Simulation summary

Within DFT (r2SCAN), boron phosphide (F-43m, no. 216) (under [111] uniaxial tensile stress) is found to have a B-P bond length (most elongated bond of this type) under a tensile strain of 0% of 1.964 Å, a B-P bond length (most elongated bond of this type) under a tensile strain of 1% of 1.979 Å, a B-P bond length (most elongated bond of this type) under a tensile strain of 2.5% of 2.004 Å, a B-P bond length (most elongated bond of this type) under a tensile strain of 5% of 2.049 Å, a B-P bond length (most elongated bond of this type) under a tensile strain of 7.5% of 2.099 Å and a B-P bond length (most elongated bond of this type) under a tensile strain of 10% of 2.156 Å.